When K$_2$Sr$_2$Ta$_3$O$_{10}$ in #139 is calculated with r2SCAN meta-GGA, the magnetic moment per atom is 0.00 μB per atom.